Simulation summary

trigonal InGa₃Te₃Se in P3m1, Bi(Se) center, 1 in every 4 substituted; HSE06+D3(BJ) (remark: doubtful: it includes the strain energy of another functional's geometry); substitutional energy: 2.3 eV
monoclinic Mg₂HfZrN₄ in P2/m, Li(Mg) center (site 1 of 2), 1 in every 8 substituted; HSE06; substitutional energy: 2.6 eV